rev-vdW-DF2 run on BaSrPdGa (11-20) surface (#160), d_slab = 6.7 Å (remark: doubtful: it includes the strain energy of another functional's geometry) finished: surface energy = 0.6 J/m2
r2SCAN+D3(BJ)-ATM run on Sc2BiO2 (101) surface (#139), d_slab = 10.5 Å finished: surface energy = 1.1 J/m2
HSE06 run on BaZnAl2 (11-20) surface (#166), d_slab = 8.6 Å (remark: doubtful: it includes the strain energy of another functional's geometry) finished: surface energy = 0.6 J/m2
MS2 run on Cs2NbSeCl5 (I4mm), (100) surface, 14.6 Å film (remark: doubtful: it includes the strain energy of another functional's geometry) finished: surface energy = 0.1 J/m2
PBEsol run on TaB2 (tantalum diboride) (#141), (110) slab, d_slab = 11.2 Å finished: surface energy = 2.1 J/m2
LDA+U run on NaNpCO5 (100) surface (#31), d_slab = 4.9 Å (remark: doubtful: it includes the strain energy of another functional's geometry) finished: surface energy = 1.0 J/m2
PET-MAD-S 1.6 (machine-learned potential) run on LaRhP (110) surface (#109), d_slab = 5.8 Å finished: surface energy = 1.2 J/m2
MEAM (force field) run on FeCo5 (110) surface (#123), d_slab = 5.2 Å (remark: doubtful: the cell isn't fully relaxed) finished: surface energy = 2.2 J/m2
MS1 run on Ti2GaC (11-20) surface (#166), d_slab = 7.6 Å (remark: doubtful: it includes the strain energy of another functional's geometry) finished: surface energy = 2.6 J/m2
PBEsol run on Zr2Ga (10-10) surface (#194), d_slab = 12.5 Å finished: surface energy = 2.1 J/m2
PBEsol run on BaSnBi2 (001) surface (#63), d_slab = 9.0 Å finished: surface energy = 0.4 J/m2
r2SCAN+SOC run on CaPdIn2 (001) surface (#63), d_slab = 11.6 Å (remark: doubtful: it includes the strain energy of another functional's geometry) finished: surface energy = 1.1 J/m2
r2SCAN run on La3Pt2Ge4 (010) surface (#12), d_slab = 4.3 Å finished: surface energy = 1.2 J/m2
r2SCAN run on AgBSe2 (110) surface (#122), d_slab = 10.0 Å finished: surface energy = 0.2 J/m2
r2SCAN run on Cu2CdSiS4 (I-42m), (100) surface, 10.8 Å film finished: surface energy = 0.9 J/m2
PET-OMAD-S (machine-learned potential) run on CaAuBi2 (100) surface (#139), d_slab = 11.7 Å finished: surface energy = 0.6 J/m2
SevenNet-l3i5 (machine-learned potential) run on CsRbO (R3m), (11-20) surface, 4.1 Å film finished: surface energy = 0.2 J/m2
vdW-DF3-opt1 run on Sc2Se (100) surface (#62), d_slab = 7.2 Å (remark: doubtful: it includes the strain energy of another functional's geometry) finished: surface energy = 1.1 J/m2
HSE06 run on Hf2ZrRhAu2Al3 (010) surface (#38), d_slab = 11.6 Å (remark: doubtful: it includes the strain energy of another functional's geometry) finished: surface energy = 2.0 J/m2
HSE06 run on SrAg5Se4 (Immm), (100) surface, 4.2 Å film (remark: doubtful: it includes the strain energy of another functional's geometry) finished: surface energy = 0.3 J/m2
PBEsol run on δ-Pd2Al3 (P-3m1), (10-10) surface, 18.2 Å film finished: surface energy = 2.0 J/m2
LDA run on Ba2CdP2 (110) surface (#36), d_slab = 12.9 Å (remark: doubtful: it includes the strain energy of another functional's geometry) finished: surface energy = 0.9 J/m2
HSE06 run on V4Ru4Ir5 (101) surface (#87), d_slab = 10.5 Å (remark: doubtful: it includes the strain energy of another functional's geometry) finished: surface energy = 3.3 J/m2
r2SCAN run on Ti6NO (10-11) surface (#163), d_slab = 8.0 Å finished: surface energy = 2.4 J/m2